SiH₃N(CH₂)(CH₃) + NH₃ abstraction channel of the gas-phase SiH₃N(CH₃)₂ + NH₂ reaction by PW6B95-D3(BJ)//ωB97X-D3(BJ) -> ΔH_r(T = 298 K) -67.9 kJ/mol
gas-phase reaction SiBr(NH₂)₃ + NH₃ → Si(NH₂)₄ + HBr by CCSD(T)//ωB97X-D3(BJ) -> ΔH_r(T = 298 K) 32.8 kJ/mol
gas-phase protolytic ligand exchange between ScCl₃ and CH₃C(O)OH forming Sc(CH₃C(O)O)Cl₂ and HCl by r²SCAN-D4//ωB97X-D3(BJ) (remark: the same calculation in ωB97M-V missed its lab check on transition metals' reaction enthalpies) -> ΔH_r(T = 298 K) -70.2 kJ/mol
Si(CH₂)(CH₃)₃ + NH₃ abstraction channel of the gas-phase Si(CH₃)₄ + NH₂ reaction by PW6B95-D3(BJ)//ωB97X-D3(BJ) -> ΔH_r(T = 298 K) -22.3 kJ/mol
the gas-phase protolysis MoO2F2 + HN(CH3)2 → MoO2(N(CH3)2)F + HF by ωB97M-V//ωB97X-D3(BJ) (remark: this method missed its lab check on transition metals' reaction enthalpies) -> ΔH_r(T = 298 K) 18.0 kJ/mol, Gibbs free energy change for the reaction at 100 °C and 1 bar 25.9 kJ/mol, Gibbs free energy change for the reaction at 200 °C and 1 bar 28.2 kJ/mol, Gibbs free energy change for the reaction at 300 °C and 1 bar 30.2 kJ/mol, Gibbs free energy change for the reaction at 400 °C and 1 bar 32.2 kJ/mol
gas-phase reaction MoO(NH₂)₃Cl + NH₃ → MoO(NH₂)₄ + HCl by CCSD(T)//ωB97X-D3(BJ) (remark: the same calculation in ωB97M-V missed its lab check on transition metals' reaction enthalpies) -> ΔH_r(T = 298 K) 98.2 kJ/mol
gas-phase reaction Ta(CH₃)₂Cl₂F + HF → Ta(CH₃)Cl₂F₂ + CH₄ by r²SCAN-D4//ωB97X-D3(BJ) (remark: the same calculation in ωB97M-V missed its lab check on transition metals' reaction enthalpies) -> ΔH_r(T = 298 K) -187.7 kJ/mol
the gas-phase ligand exchange SnCl4 + GeH4 → SnHCl3 + GeH3Cl by PW6B95-D3(BJ)//ωB97X-D3(BJ) (remark: not checked against measurements) -> ΔH_r(T = 298 K) 2.9 kJ/mol
gas-phase ligand exchange Mo((CH3)3CN)2Cl2 + Al(CH3)3 → Mo((CH3)3CN)2(CH3)Cl + Al(CH3)2Cl by r²SCAN-D4//ωB97X-D3(BJ) (remark: not checked against measurements) -> ΔH_r(T = 298 K) -32.3 kJ/mol
the gas-phase ligand exchange TiHF3 + SiH4 → TiH2F2 + SiH3F by CCSD(T)//ωB97X-D3(BJ) (remark: not checked against measurements) -> ΔH_r(T = 298 K) 92.4 kJ/mol
gas-phase reaction W(CH₃)₅(NH₂) + NH₃ → W(CH₃)₄(NH₂)₂ + CH₄ by r²SCAN-D4//ωB97X-D3(BJ) (remark: the same calculation in ωB97M-V missed its lab check on transition metals' reaction enthalpies) -> ΔH_r(T = 298 K) -101.8 kJ/mol
gas-phase oxidative addition Rh(C2H4)Cp + GeH4 → RhH(C2H4)(GeH3)Cp by r²SCAN-D4//ωB97X-D3(BJ) (remark: the same calculation in ωB97M-V missed its lab check on transition metals' reaction enthalpies) -> ΔH_r(T = 298 K) -180.5 kJ/mol
gas-phase abstraction Ru(CH2CHCH2)2(cod) + H → Ru(cyclo[CH2CH2CHCHCH2CHCHCH])(CH2CHCH2)2 + H2, cod: 1,5-cyclooctadiene by PW6B95-D3(BJ)//ωB97X-D3(BJ) (remark: the same calculation in ωB97M-V missed its lab check on transition metals' reaction enthalpies) -> ΔH_r(T = 298 K) -38.1 kJ/mol
the gas-phase reaction CoCp2 + SiF(OSiH3)3 → CoCpF + Si(OSiH3)3(cyclo[CHCHCHCHCH]), second reactant: a molecular model of a fluoride; surface modeled: silica by PW6B95-D3(BJ)//ωB97X-D3(BJ) (remark: not checked against measurements) -> ΔH_r(T = 298 K) 186.4 kJ/mol
gas-phase protolysis Ru(CH3)Cp(CO)2 + N2H4 → Ru(NH2NH)(CH3)(CO)2 + CpH by PBE0-D3(BJ)//ωB97X-D3(BJ) (remark: the same calculation in ωB97M-V missed its lab check on transition metals' reaction enthalpies) -> ΔH_r(T = 298 K) 137.0 kJ/mol
silyl-transfer reaction VCl₄ + SiHCl₃ → V(SiCl₃)Cl₃ + HCl in the gas phase by PW6B95-D3(BJ)//ωB97X-D3(BJ) (remark: not checked against measurements) -> ΔH_r(T = 298 K) 100.9 kJ/mol